First-principles data

Task: estimate the HSE06 ΔSCF on r2SCAN+rVV10 geometries result for a Hf atom (in C6H18HfN3; bonded to 3 N, and to 2 O of the surface) of the adsorbed product of the step O-H* + Hf(NMe2)4 → O-Hf(NMe2)3* + HNMe2 on amorphous HfO2 with 6.7 OH per nm² (coverage 0.84 per nm²) (remark: not checked against measurements; one small patch, and a learned potential made the glass; the product may have lower forms; less sure for a transition metal in a compound).
Answer: ΔEb(Hf 4f7/2) with respect to Hf with 4 N nearest neighbors in gaseous Hf[N(CH3)2]4 -0.21 eV